DFT results

| Formula | Symmetry | System | Theory | Remark | Result |
|---|---|---|---|---|---|
| rhombohedral Sc4Pd2AgIn | R-3m, no. 166 | neutral vacant scandium site (8-fold site), 32-atom host supercell | r²SCAN | - | N(E) within ~0.4 eV of EF 0.671 states/eV per atom |
| tetragonal NbFe2Pd9 | P4/mmm, no. 123 | - | r²SCAN | not the ground state | N(E) within ~0.4 eV of EF 0.642 states/eV per atom; near-EF spin polarization -41.51 %; largest atomic spin magnetic moment 3.569 Bohr magnetons |
| monoclinic Ti8C3N4 | C2/m, no. 12 | neutral vacant titanium site (next to 3 C and 2 N), 30-atom host supercell | LDA | - | N(E) within ~0.4 eV of EF 0.342 states/eV per atom |
| orthorhombic LaRhNiSnSb | Cmme, no. 67 | substitutional germanium on the antimony site, 1 out of 6 | GGA-PBEsol | - | N(E) within ~0.4 eV of EF 0.578 states/eV per atom |
| orthorhombic TiRu4Ge3 | Pmmm, no. 47 | - | LDA | - | N(E) within ~0.4 eV of EF 0.239 states/eV per atom |
| cubic PdGeTe | P213, no. 198 | neutral germanium on the palladium site, 24-atom host supercell | OFR2 | - | N(E) within ~0.4 eV of EF 0.351 states/eV per atom |
| hexagonal TaMo3Se6Te2 | P-6m2, no. 187 | substitutional indium on the molybdenum site (site 1 of 2), 1 out of 12 | LDA | doubtful: the cells may differ in a second way, such as a distortion that only some of them made, so their differences needn't come from the stated change | N(E) within ~0.4 eV of EF 0.430 states/eV per atom |
| triclinic Hf6C3N2O | P-1, no. 2 | - | HSE06 | - | N(E) within ~0.4 eV of EF 0.190 states/eV per atom |